{"formula": "WMoSe4", "case": "sheet", "xc": "HSE03", "electron affinity (EA) [eV]": 3.58}
{"formula": "ordered AlSe0.5S0.5", "case": "isolated sheet, at the lattice parameters of Ga2SeS", "xc": "GGA-PBE", "remark": "doubtful", "electron affinity (EA) [eV]": 4.01}
{"formula": "Sb3GaSe4Te2", "case": "sheet", "xc": "GGA-PBEsol", "remark": "doubtful", "electron affinity (EA) [eV]": 4.67}
{"formula": "TaInPBr", "case": "isolated sheet, at the lattice parameters of TaInPI", "xc": "DFT-LDA", "remark": "doubtful", "electron affinity (EA) [eV]": 3.89}
{"formula": "WCrO6", "case": "sheet, on the lattice of WMoO6", "xc": "GGA-PBEsol", "remark": "doubtful", "electron affinity (EA) [eV]": 7.04}
{"formula": "CrGaS2Br2", "case": "sheet", "xc": "r²SCAN", "remark": "doubtful", "electron affinity (EA) [eV]": 5.53}
{"formula": "Ge2SeTe", "case": "sheet", "xc": "r2SCAN+rVV10", "electron affinity (EA) [eV]": 3.60}
{"formula": "Sb2S3 (antimony sulfide)", "case": "isolated sheet, -2% in-plane uniaxial strain perpendicular to the shortest lattice vector", "xc": "HSE", "electron affinity (EA) [eV]": 3.99}
{"formula": "GaTe (gallium telluride)", "case": "isolated sheet", "xc": "HSE06@PBE", "electron affinity (EA) [eV]": 3.36}
{"formula": "ordered In0.5Ga0.5S", "case": "isolated sheet", "xc": "PBE+D3(BJ)", "remark": "doubtful", "electron affinity (EA) [eV]": 4.17}
{"formula": "MoSe2 (molybdenum diselenide)", "case": "isolated sheet", "xc": "GGA-PBE", "electron affinity (EA) [eV]": 3.86}
{"formula": "Sn2BiNbO6", "case": "isolated sheet, isotropic in-plane strain of +1.6%", "xc": "GGA-PBEsol", "electron affinity (EA) [eV]": 2.91}
{"formula": "GaN (gallium nitride)", "case": "isolated sheet", "xc": "HSE06@PBE", "electron affinity (EA) [eV]": 2.65}
{"formula": "Hf3S4Se2", "case": "sheet, -1.5% biaxial strain in its plane", "xc": "HSE06@PBE", "electron affinity (EA) [eV]": 4.70}
{"formula": "In3Al2GaSe4Te2", "case": "isolated sheet, uniaxial strain ε_xx = +3%, x ∥ shortest lattice vector", "xc": "GGA-PBEsol", "electron affinity (EA) [eV]": 4.21}
{"formula": "BiSbTe3", "case": "isolated sheet, isotropic in-plane strain of +1.5%", "xc": "GGA-PBEsol", "electron affinity (EA) [eV]": 4.63}